Simulation summary

* low-density amorphous InGaZnO4 (4.75 g/cm³), Zn atom (bonded to 3 O; 3.68 Å from the defect) at interstitial H (charge +1; as a hydroxyl; nearest metals Zn at 2.5 Å, Ga at 2.6 Å, Zn at 2.6 Å, In at 2.6 Å and In at 2.8 Å): r²SCAN (remark: such values missed their lab check; a learned potential made the glass) ⁶⁷Zn quadrupole coupling C_Q (eQV_zz/h) 51.0 MHz, quadrupolar asymmetry 0.46